Calculated properties

## layered hexagonal (held flat) GaN with Zn on 4.17% of the cation sites and O on 4.17% of the anion sites, stress-free, one quasi-random Ga46Zn2N46O2 cell
r²SCAN+rVV10 results
remark: not checked against measurements
cell length a: 3.304 angstrom
lattice parameter c: 4.705 angstrom

## gaseous dicarbonyl(cyclopentadienyl)(ethyl)ruthenium (RuCpEt(CO)2), Ru atom (bonded to 8 C), gas phase, single molecule
r²SCAN on r²SCAN+rVV10 geometries results
Q_Bader of Ru (ground state): 0.75 e
atoms-in-molecules (AIM) charge on Ru with the core vacancy present and its charge counted: 0.41 e

## amorphous Al2O3 film surface with an areal OH density of 7.2/nm², GeH4 adsorbed, 1.11 nm² supercell, gas pressure 10 Pa
transition-state theory on r²SCAN+rVV10 results
remark: not checked against measurements; includes a surface proton's move; one patch of a glass that a learned potential made; the slab has a lower form
log10 θeq of the intact molecule at 250 °C, neglecting reactions: -7.2

## diffusion of the pair of substitutional Si and a vacancy on Ti sites along the Σ3 (111)[1-10] symmetric tilt grain boundary in rock-salt TiN
RPBE results
remark: not checked against measurements
migration barrier along [1-10]: 3.16 eV
migration barrier along [11-2]: 3.16 eV
lowest-direction migration energy relative to bulk: -0.15 eV
migration barrier in the easiest direction minus the bulk's, plus the segregation energy: -0.05 eV

## reaction SiN(C(CH3)(NCH3))(CH3)* → Me-amd* + Si* on Ru/Si-terminated CsCl-type RuSi(110), Me-amd: N,N'-dimethylacetamidinate
rev-vdW-DF2 results
remark: not checked against measurements
energy change of the surface reaction, each species adsorbed on its own: 0.09 eV

## single gas-phase pair of neutral Be and Al atoms, pair potential normalized to the Coulomb repulsion of the bare nuclei, lowest electronic state obtained
scalar-relativistic r²SCAN results
remark: not checked against measurements
screening function at r = 2 Å: -0.00105
screening function at r = 2.2 Å: -0.00249

## gaseous GeF4⁻, doublet, anion of: germanium tetrafluoride
ωB97X-D3(BJ) results
shortest distance from the central germanium atom to a ligand fluorine atom: 1.771 angstrom
longest Ge–F distance from the central atom to a ligand: 1.844 angstrom
minimum F-Ge-F angle: 95 °
widest F–Ge–F angle: 165 °

## B in place of one Nb atom 3.3 Å below the Si-terminated NbSi2(10-12) surface, B relaxes off the site
rev-vdW-DF2 results
remark: metastable, as the impurity lies lower away from the site
Δz of B from the topmost clean-surface atoms (positive outward): -3.21 angstrom
B offset from the lattice site: 1.19 angstrom
shortest B–Si distance: 2.04 angstrom
net charge on boron (Bader partitioning): -1.31 e
largest atomic displacement in the host lattice: 1.05 angstrom